harmonic transition-state theory on r2SCAN+rVV10//rev-vdW-DF2 gives the reaction Ni(iPr-dad)2* → Ni(CH3CH(CH2)NCHCHNCH(CH3)CH3)(iPr-dad)* + H* on Ni-terminated δ-Ni2Si(100) (axes b < a < c) (iPr-dad: 1,4-diisopropyl-1,4-diazabutadiene) (remark: the same calculation in rev-vdW-DF2 missed its lab check on barriers; may include the slab's own magnetism; the barrier may be too low, as DFT didn't follow the whole path) a log₁₀ of the forward rate constant k<sub>f</sub> (s⁻¹) at 200 °C of 2.3, a log₁₀ of the forward rate constant k<sub>f</sub> (s⁻¹) at 300 °C of 4.1 and a log₁₀ of the forward rate constant k<sub>f</sub> (s⁻¹) at 400 °C of 5.4. harmonic transition-state theory on rev-vdW-DF2 gives the surface reaction CHC* + O* ⟶ C2* + OH* on the Rh(111) slab (remark: this method missed its lab check on barriers) a log10 of the forward rate coefficient in s⁻¹ per surface site at 200 °C, for unit coverages of the reactants of -3.6, a log10 of the forward rate coefficient in s⁻¹ per surface site at 300 °C, for unit coverages of the reactants of -0.6, a log10 of the forward rate coefficient in s⁻¹ per surface site at 400 °C, for unit coverages of the reactants of 1.5 and a log10 of the reverse rate coefficient in s⁻¹ per surface site at 300 °C, for unit coverages of the reacting species of 6.4. harmonic transition-state theory on optB88-vdW//rev-vdW-DF2 gives the reaction SiBr4* → SiBr3* + Br* on Si-terminated tetragonal WSi2(112) (remark: the same calculation in rev-vdW-DF2 missed its lab check on barriers) a log₁₀ of the forward rate constant k<sub>f</sub> (s⁻¹) at 200 °C of 10.1, a log₁₀ of the forward rate constant k<sub>f</sub> (s⁻¹) at 300 °C of 10.7, a log₁₀ of the forward rate constant k<sub>f</sub> (s⁻¹) at 400 °C of 11.1, a log10 of the reverse rate coefficient in s⁻¹ per surface site at 300 °C, for unit coverages of the reacting species of -4.5 and a reactive sticking coefficient at 300 °C (log10) of -0.7. harmonic transition-state theory on RPBE//rev-vdW-DF2 gives dissociation of H from adsorbed AlH<sub>3</sub>(N(CH<sub>3</sub>)<sub>3</sub>), leaving AlH<sub>2</sub>(N(CH<sub>3</sub>)<sub>3</sub>)* with H* also adsorbed, on the Al-terminated (110) facet of Al<sub>3</sub>Ti a log₁₀ of the forward rate constant k<sub>f</sub> (s⁻¹) at 200 °C of 11.9, a log₁₀ of the forward rate constant k<sub>f</sub> (s⁻¹) at 300 °C of 12.1, a log₁₀ of the forward rate constant k<sub>f</sub> (s⁻¹) at 400 °C of 12.3, a log10 of the reverse rate coefficient in s⁻¹ per surface site at 300 °C, for unit coverages of the reacting species of 11.0 and a reactive sticking coefficient at 300 °C (log10) of -0.6. harmonic transition-state theory on RPBE//rev-vdW-DF2 predicts that the elementary step NiCl<sub>2</sub>* + H* → NiCl* + HCl* on Ni/Si-terminated NiSi(111) (remark: the saddle is only one stage's, and another may be higher; a lower minimum lies just before the saddle; DFT didn't follow the whole path) has a log10 of the forward rate coefficient in s⁻¹ per surface site at 200 °C, for unit coverages of the reactants of 2.6, a log10 of the forward rate coefficient in s⁻¹ per surface site at 300 °C, for unit coverages of the reactants of 4.4 and a log10 of the forward rate coefficient in s⁻¹ per surface site at 400 °C, for unit coverages of the reactants of 5.8. harmonic transition-state theory on optB88-vdW//rev-vdW-DF2 gives the reaction Mo((CH3)3CN)2(N(CH3)2)2* → Mo(CH3C(CH2)(CH3)N)((CH3)3CN)(N(CH3)2)2* + H* on Mo/N-terminated β-Mo2N(001) (remark: the same calculation in rev-vdW-DF2 missed its lab check on barriers; the program warned about an electronic state) a log₁₀ of the forward rate constant k<sub>f</sub> (s⁻¹) at 200 °C of 4.8, a log₁₀ of the forward rate constant k<sub>f</sub> (s⁻¹) at 300 °C of 6.0, a log₁₀ of the forward rate constant k<sub>f</sub> (s⁻¹) at 400 °C of 6.9, a log10 of the reverse rate coefficient in s⁻¹ per surface site at 300 °C, for unit coverages of the reacting species of 3.8 and a reactive sticking coefficient at 300 °C (log10) of 0.0. harmonic transition-state theory on r2SCAN+rVV10//rev-vdW-DF2 predicts that the reaction CHCHCO* + O* → CCHCO* + OH* on Co(0001) (remark: the same calculation in rev-vdW-DF2 missed its lab check on barriers) has a log10 of the forward rate coefficient in s⁻¹ per surface site at 200 °C, for unit coverages of the reactants of 1.4, a log10 of the forward rate coefficient in s⁻¹ per surface site at 300 °C, for unit coverages of the reactants of 3.5, a log10 of the forward rate coefficient in s⁻¹ per surface site at 400 °C, for unit coverages of the reactants of 4.9 and a log10 of the reverse rate coefficient in s⁻¹ per surface site at 300 °C, for unit coverages of the reacting species of 6.2. harmonic transition-state theory on optB88-vdW//rev-vdW-DF2 predicts that TiBr<sub>2</sub>* decomposition to TiBr* + Br* on the Si termination of C49-TiSi<sub>2</sub>(021) in the a < c < b cell setting (remark: the same calculation in rev-vdW-DF2 missed its lab check on barriers) has a log₁₀ of the forward rate constant k<sub>f</sub> (s⁻¹) at 200 °C of 9.8, a log₁₀ of the forward rate constant k<sub>f</sub> (s⁻¹) at 300 °C of 10.2, a log₁₀ of the forward rate constant k<sub>f</sub> (s⁻¹) at 400 °C of 10.5 and a log10 of the reverse rate coefficient in s⁻¹ per surface site at 300 °C, for unit coverages of the reacting species of 7.7. harmonic transition-state theory on RPBE//rev-vdW-DF2 gives the elementary step CHC* → CH* + C* on CoSi<sub>2</sub>(110) with mixed Co/Si termination a log₁₀ of the forward rate constant k<sub>f</sub> (s⁻¹) at 200 °C of -5.7, a log₁₀ of the forward rate constant k<sub>f</sub> (s⁻¹) at 300 °C of -2.5, a log₁₀ of the forward rate constant k<sub>f</sub> (s⁻¹) at 400 °C of -0.2 and a log10 of the reverse rate coefficient in s⁻¹ per surface site at 300 °C, for unit coverages of the reacting species of -1.5. harmonic transition-state theory on rev-vdW-DF2 predicts that the surface reaction Al(N(CH<sub>3</sub>)<sub>2</sub>)F(ads) → Al(N(CH<sub>3</sub>)<sub>2</sub>)(ads) + F(ads) on CoAl(110) with Al/Co termination (remark: this method missed its lab check on barriers) has a log₁₀ of the forward rate constant k<sub>f</sub> (s⁻¹) at 200 °C of 3.3, a log₁₀ of the forward rate constant k<sub>f</sub> (s⁻¹) at 300 °C of 5.2, a log₁₀ of the forward rate constant k<sub>f</sub> (s⁻¹) at 400 °C of 6.4 and a log10 of the reverse rate coefficient in s⁻¹ per surface site at 300 °C, for unit coverages of the reacting species of 11.7. harmonic transition-state theory on r2SCAN+rVV10//rev-vdW-DF2 predicts that the O-transfer step from adsorbed RuO(C<sub>6</sub>H<sub>6</sub>) to the Ru(10-15) surface, RuO(C<sub>6</sub>H<sub>6</sub>)* → Ru(C<sub>6</sub>H<sub>6</sub>)* + O* (remark: the same calculation in rev-vdW-DF2 missed its lab check on barriers; a bond is so stretched that an adsorbate may be little more than its pieces; the barrier may be too low, as DFT didn't follow the whole path) has a log₁₀ of the forward rate constant k<sub>f</sub> (s⁻¹) at 200 °C of 10.0, a log₁₀ of the forward rate constant k<sub>f</sub> (s⁻¹) at 300 °C of 10.6 and a log₁₀ of the forward rate constant k<sub>f</sub> (s⁻¹) at 400 °C of 11.0. harmonic transition-state theory on rev-vdW-DF2 gives the reaction Mo(CH2CHCH2)Cp(CO)2* → Mo(CH2CHCH2)Cp(CO)* + CO* on Mo(321) (remark: this method missed its lab check on barriers; the barrier may be far too high, as the path may not begin at the reactant's lowest pose) a log₁₀ of the forward rate constant k<sub>f</sub> (s⁻¹) at 200 °C of -4.0, a log₁₀ of the forward rate constant k<sub>f</sub> (s⁻¹) at 300 °C of -0.8, a log₁₀ of the forward rate constant k<sub>f</sub> (s⁻¹) at 400 °C of 1.4, a log10 of the reverse rate coefficient in s⁻¹ per surface site at 300 °C, for unit coverages of the reacting species of -8.5 and a reactive sticking coefficient at 300 °C (log10) of 0.0.